Computed values

Crystal	Symmetry	Functional	Calculated excess of the least direct gap over the band gap, by the optimally tuned hybrid [eV]
K2PbO3	Cmc21	an optimally tuned hybrid (PBE-based, with a spin-orbit correction)	0.01